Calculated properties

| Compound | Symmetry | Case | Theory | Remark | Result |
|---|---|---|---|---|---|
| additional Cl atom in a-Ta2N | - | mean across simulation boxes, uncorrected for zero-point motion | RPBE on rescaled r2SCAN geometries | not checked against measurements; the glass itself settled at a site, which makes this unsure; a saddle's energy may be too low, if the glass itself settled; a most stable site has a host atom moved to another place, and a lower one may have been missed; an unconverged hop may be higher; a cell of the glass isn't fully settled; for H in metallic glasses such barriers are mostly above the measured ones; a learned potential made the glass | energy barrier to diffusion E_diff 3.48 eV |
| tetragonal (P42/nmc) ZrO2 with Ba on 6.25% of the cation sites and compensating vacancies on 3.12% of the O sites | - | clamped to the polar phase's (001) plane at -2% biaxial strain, in its own lowest orientation, one quasi-random Zr30Ba2O62 cell | r2SCAN+rVV10 | the tetragonal cell is distorted, and is tetragonal only on average | ⟨Z*⟩ of Ba 2.79 e; ⟨Z*⟩ of Zr 5.40 e; ⟨Z*⟩ of O -2.70 e |
| an isolated pair of neutral Sc and Y atoms | - | lowest electronic state found, relative to the separate atoms | scalar-relativistic Hartree-Fock | not checked against measurements | interatomic potential at 0.25 Å 8728.9 eV; interatomic potential at 0.3 Å 5756.7 eV; interatomic potential at 0.35 Å 4005.4 eV; interatomic potential at 0.4 Å 2753.9 eV; interatomic potential at 0.45 Å 1957.4 eV; interatomic potential at 0.5 Å 1440.2 eV |
| β-Si3N4(0001) with NH2 and NH coverages of 6.0 and 6.0 nm⁻² | - | gain peak (mostly the bend of NH bonded to two Si) in the infrared difference spectrum (after less before, reacting groups only, field normal to the surface, 20 cm-1 line width) of the step N-H* + SiH3(NiPr2) → N-SiH3* + HNiPr2, cell covering 1.5 square nanometres | r2SCAN+rVV10 | not checked against measurements; the product may have lower forms | increase in I_IR per cell, reported as one line of the same peak amplitude 87 km/mol |
| anation of [Bi(H2O)8]³⁺ by NO3⁻ in aqueous medium to yield [Bi(NO3)(H2O)7]²⁺ and H2O | - | ligand, in any protonation state: nitrate | PBE0-D3(BJ)/SMD//B3LYP-D4 with 12 explicit outer waters | the same calculation in ωB97M-V/SMD missed its lab check; the method's mean absolute error on like measurements is 2.2 log units; a species often fell apart among outer waters | log10 of the stability constant at 25 °C 2.8 |
| iridium | Fm-3m | under (110)[001] shear, all other stress components relaxed | r2SCAN | not checked against measurements; in r2SCAN an instability sets in before the peak | critical engineering shear strain at the stress peak 24.5 % |
| short-circuited CoSi2(111)/wz-Al0.67Sc0.33N(0001)/CoSi2(111) heterostructure with each electrode terminated by its Si plane | - | 8 cation planes thick, ordered alloy with zigzag chains of the rarer cation, fluorite-type CoSi2 strained to fit the film, abrupt single-domain model, polarized from bottom to top, with one N moved from the film's outermost layer into the electrode at the bottom interface, one per 83 Å², neutral cell | LDA on r2SCAN+rVV10 geometries | not checked against measurements; an electrode reconstructed | energy to transfer that N atom into the electrode 2.73 eV |
| a-HfO2 with an OH site density of 6.7 sites/nm² | - | reaction O-H* + HfCl4 → O-HfCl3* + HCl at a full inhibitor layer of aniline (bound by aniline + OH* → C6H6N* + H2O; 4.2 per nm²), cell footprint 1.19 nm² | rev-vdW-DF2//r2SCAN+rVV10 | not checked against measurements; one patch of a glass that a learned potential made | apparent barrier (transition state vs. separated reactants) 0.88 eV; activation energy E_a referenced to the adsorbed state 1.32 eV; TS energy on the inhibited surface relative to that on the uninhibited surface, each at its best site 2.19 eV; ΔE, separated reactants → adsorbed products -0.39 eV; ΔE, separated reactants → separated products -0.13 eV |